Computed values

- monoclinic HfO2, Cu_i-Ba_Hf complex, charge 0, spin 1/2, about C1 symmetry, nucleus: Ba with 7 O at 2.35 to 2.62 Å, part of the defect, 3.13 Å from the atom with the most spin: r²SCAN on HSE06 geometries (remark: the isotropic part lacks core polarization) isotropic ¹³⁷Ba hyperfine coupling a -4.00 MHz, anisotropic ¹³⁷Ba hyperfine parameter b (A∥ = a + 2b) 0.44 MHz